Calculated properties

Formula  System  Theory  Remark  Result
the hcp Ru(0001) / 2 atomic planes of bcc Mo(110) / hcp Ru(0001) junction  listed from the bottom up, matched at 15:14:15 surface cells, strained by up to 1.8%, each crystal's close-packed rows turned from the last one's by 11° then 11°  DFT (r2SCAN)  an idealized interface  net Bader charge per area of the lower Ru -3.1 e/nm²; net Bader charge per area of the Mo 6.2 e/nm²; net Bader charge per area of the upper Ru -3.1 e/nm²
hcp Ru(0001) / 6 atomic planes of Ta-terminated anti-CdI2-type Ta2N(0001) / hcp Ru(0001) junction  listed from the bottom up, matched at 9:7:9 surface cells, strained by up to 0.2%, each crystal's close-packed rows turned from the last one's by 19° then 19°  DFT (r2SCAN)  an idealized interface  net Bader charge per area of the lower Ru -5.4 e/nm²; net Bader charge per area of the Ta2N 10.8 e/nm²; net Bader charge per area of the upper Ru -5.4 e/nm²